{"formula": "orthorhombic ordered Ba0.5Sr0.5TiO3", "sg": "Amm2", "case": "uniaxial strain ε = -1.5% along [010]", "xc": "DFT (PBE)", "largest Ba–ligand distance in the first coordination shell [Å]": 2.947, "mean transverse normal strain [%]": 1.037}
{"formula": "monoclinic ordered Ba0.5Ca0.5HfO3", "sg": "Pm", "case": "uniaxial strain ε = +2.25% along [010]", "xc": "DFT (PBEsol)", "largest Ba–ligand distance in the first coordination shell [Å]": 3.068, "mean transverse normal strain [%]": -0.617}
{"formula": "monoclinic TaGaBa4O8", "sg": "C2/m", "case": "uniaxial strain ε = +2.4% along [100]", "xc": "DFT (PBE)", "largest Ba–ligand distance in the first coordination shell [Å]": 3.013, "mean transverse normal strain [%]": -0.690}
{"formula": "monoclinic NaBaP6", "sg": "Cm", "case": "[001]–[010] shear strain: +3.38%", "xc": "DFT (r2SCAN)", "remark": "doubtful", "largest Ba–ligand distance in the first coordination shell [Å]": 4.111}
{"formula": "orthorhombic AgBa2Si3", "sg": "Fddd", "case": "uniaxial strain ε = +2.4% along [001]", "xc": "DFT (PBE)", "largest Ba–ligand distance in the first coordination shell [Å]": 3.662, "mean transverse normal strain [%]": -0.373}
{"formula": "Ba2Sn3", "sg": "Immm", "case": "+0.8% biaxial strain in the (010) plane", "xc": "DFT (PBEsol)", "largest Ba–ligand distance in the first coordination shell [Å]": 4.294, "out-of-plane strain ε⊥ for the (010) orientation [%]": -0.673}
{"formula": "orthorhombic TaYBa2F12", "sg": "C222", "case": "uniaxial strain ε = +1% along [010]", "xc": "DFT (PBEsol)", "largest Ba–ligand distance in the first coordination shell [Å]": 3.097, "mean transverse normal strain [%]": -0.495}
{"formula": "orthorhombic SnTi2Ba3O9", "sg": "Cmmm", "case": "biaxial ε∥ = +0.75%, (010) plane", "xc": "DFT (PBEsol)", "largest Ba–ligand distance in the first coordination shell [Å]": 2.886, "out-of-plane strain ε⊥ for the (010) orientation [%]": -0.442}